1. CuNiCoS4 (Imma, No. 74): r2SCAN real part ε_1 of the complex permittivity for 633 nm light 8.7, imaginary permittivity ε″ at 633 nm 15